Task: estimate the r²SCAN result for Ga3Sc2La (P4/mmm).
Answer: spectral width of the hyperbolic regime 0.09 eV and average interband ε₂ between 800 and 2500 nm 42

Task: estimate the r²SCAN result for Mg14AgGa (Amm2).
Answer: g(E_F) 0.36 per eV per atom